formula & symmetry & method & remark & polycrystalline shear wave velocity [km/s] & Debye characteristic temperature from elastic data [K] \\
\hline
orthorhombic Cs₂ZnSi & Cmcm, orthorhombic & GGA-PBEsol & - & 1.024 & 104.0 \\
tetragonal Co₂NiSn & P4/mmm, tetragonal & HSE06 & doubtful: it relaxed to a cell whose proportions differ from the given one's by over 8% & 2.038 & 287.3 \\
orthorhombic YB & Cmcm, orthorhombic & GGA-PBEsol & - & 3.259 & 411.3 \\
monoclinic Cu₂CdSnS₃Se & Cc, monoclinic & PET-OMAD-S (machine-learned potential) & - & 1.810 & 218.6 \\
trigonal Mg₆Co₂Ag & P3̄m1, trigonal & GGA-PBEsol & - & 2.615 & 340.7 \\
trigonal MoFeGaC & P3̄m1, trigonal & GGA-PBEsol & - & 3.297 & 483.8 \\
orthorhombic MgHg₂ZnTe₄ & Pmm2, orthorhombic & GGA-PBEsol & - & 1.536 & 160.9 \\
orthorhombic LiSr₂AgP₂ & Amm2, orthorhombic & PET-OMat-S (machine-learned potential) & - & 2.913 & 336.5 \\
hexagonal Zr₃PtPdNiAl₃ & P6̄2m, hexagonal & MACE-MPA-0 (machine-learned potential) & - & 2.362 & 305.9 \\
tetragonal TiNbSb & P4/nmm, tetragonal & r²SCAN & - & 3.252 & 405.8 \\
Cu4MnTe4 & I-42m & GGA-PBEsol & - & 1.792 & 212.8 \\
monoclinic Mg₂Ge₂P₃As & C2, monoclinic & r²SCAN & - & 3.186 & 373.8 \\